1. Σ17(410) grain boundary in Mo (structure 2) with C at interstitial sites 1 and 2 and substitutional O at the tight site: r2SCAN (CP2K, on a learned potential's structure) RA 1.132 fΩ m²
2. K jump along the O-Si⁴⁺-O unit at site 7, with Si-O-Si angles of 131° and 127°, in model A of the Si(111)/SiO2 interface strained by -2.4%: PET-MAD (a learned potential) E_form vs. the atom in crystalline Si -6.57 eV, hop reaction energy (EFS − EIS) 4.37 eV
3. O/Sc(0001) system at an applied strain of -4.8%: r2SCAN (VASP, free layers: 2, k points: 12, layers: 6) oxygen adsorption energy (θ = 1/4 ML) -6.41 eV, change in work function at a coverage of 1/4 monolayer -0.11 eV, ν(O–surface) at 1/4 ML coverage 368 cm⁻¹
4. S-decorated Mo Σ5(310) grain boundary (one S atom in each of interstitial voids 1 and 3): PET-MAD (a learned potential) per-defect segregation energy -2.13 eV, excess volume Vex 1.78 angstrom